r2SCAN+rVV10 gives In2Ge3Br8 in C2/m, no. 12 an avg. Bader charge (In) of 0.76 e, an avg. Bader charge (Ge) of 1.00 e and an avg. Bader charge (Br) of -0.57 e.

r²SCAN gives NaLaSiS4 in P21 an avg. Bader charge (Na) of 0.89 e, an avg. Bader charge (La) of 1.96 e, an avg. Bader charge (Si) of 2.70 e and an avg. Bader charge (S) of -1.39 e.

r²SCAN gives TiZrN2 in R-3m, no. 166 an avg. Bader charge (Zr) of 1.98 e, an avg. Bader charge (Ti) of 1.82 e and an avg. Bader charge (N) of -1.90 e.

r2SCAN+rVV10 predicts that La4IrTe3 in Cmmm has an avg. Bader charge (La) of 1.53 e, an avg. Bader charge (Ir) of -2.13 e and an avg. Bader charge (Te) of -1.33 e.

r²SCAN gives Nb3In2Cl9 in C2/m, no. 12 an avg. Bader charge (In) of 0.81 e, an avg. Bader charge (Nb) of 1.39 e and an avg. Bader charge (Cl) of -0.64 e.

r²SCAN predicts that Sr6Rh5O15 in R32 has an avg. Bader charge (Sr) of 1.64 e, an avg. Bader charge (Rh) of 1.39 e and an avg. Bader charge (O) of -1.12 e.

r²SCAN gives Y2Ga3Si in Pmm2 an avg. Bader charge (Y) of 1.61 e, an avg. Bader charge (Ga) of -0.74 e and an avg. Bader charge (Si) of -1.00 e.

r2SCAN+rVV10 gives Cs3PaSe3 in C2/m an avg. Bader charge (Cs) of 0.77 e, an avg. Bader charge (Pa) of 1.45 e and an avg. Bader charge (Se) of -1.26 e.